formula; space group; functional; result
ScAl7Te16O44; No. 1; r2SCANh; formation energy -1.7 eV per atom
(110)-oriented MgAl2GeN4 surface; No. 31; r²SCAN; surface energy 2.1 J/m²
ScNiGa5; No. 123; r²SCAN; "density 6.73 g/cm³; energy above competing phases -5 meV/atom; cohesive energy 3.73 eV/atom; states at Fermi level 0.34 per eV per atom"
YSb3Te6; No. 11; r²SCAN; volume 35 Å³ per atom